DFT results

Formula & Space group & System & Theory & Remark & Isotropic ²⁷Al hyperfine coupling a [MHz] & Axial ²⁷Al hyperfine coupling b (A∥ = a + 2b) [MHz] \\
\hline
wurtzite AlN & P63mc & Hf on Al's site next to Hf on Al's site, charge -1, spin 1/2, about Cs symmetry, nucleus: Al with 4 N at 1.77 to 1.90 Å, 3.32 Å from the atom with the most spin & r2SCAN on HSE06 geometries & the isotropic part lacks core polarization & 43.1 & 2.63 \\
sapphire (Al2O3) & - & yttrium incorporated on the aluminum sublattice neighboring chlorine incorporated on the oxygen sublattice, charge +2, spin 1/2, about C1 symmetry, nucleus: Al with 6 O at 1.84 to 1.96 Å, 1.93 Å from the atom with the most spin & hybrid DFT (HSE06) & the isotropic part lacks core polarization & -16.0 & 1.64 \\